Compound & Functional & Lowest zone-center optical phonon frequency (negative if imaginary) [cm⁻¹] \\
\hline
scheelite-type WCaO$_4$ & PET-OMAD-S+D3(BJ) (machine-learned potential) & 70.27 \\